First-principles data

Formula; Space group; Functional; Remark; Lowest optical phonon at the zone centre (negative if imaginary) [cm⁻¹]
K2LiAs; R3m, rhombohedral; PET-OMat-S (machine-learned potential); doubtful: it relaxed to a cell whose proportions differ from the given one's by over 8%; 100.9